{"compound": "Sc2Mo3O12", "space_group": "Pbcn", "system": "Mg on Sc's site, in the growth that favours it most", "method": "r2SCAN with HSE06 band edges", "formation energy with Fermi level at valence band top (charge +1) [eV]": 1.30, "formation energy with Fermi level at valence band top (charge 0) [eV]": 2.02, "formation energy with Fermi level at valence band top (charge -1) [eV]": 3.26}